First-principles data

| Crystal | Symmetry | Case | Theory | Remark | Energy of substitution [eV] |
|---|---|---|---|---|---|
| cesium hafnium bromide CsHf₂Br₉ | P2/c | S substitutional on Br (site 2 of 5), site fraction 1/36 | PBEsol | - | 2.4 |
| Pd3In | Pm-3m | Bi substituting for Pd, 1 in 24 | r2SCAN+SOC | doubtful: it includes the strain energy of another functional's geometry | 0.1 |
| β-Y₂Si₂O₇ | - | Ti substitutional on Si, site fraction 1/6 | OFR2 | doubtful: it includes the strain energy of another functional's geometry | -0.7 |
| AgAlS2 | P3m1 | Sn substituting for S (4-fold site), 1 in 18 | r2SCAN+D3(BJ)-ATM | - | 4.5 |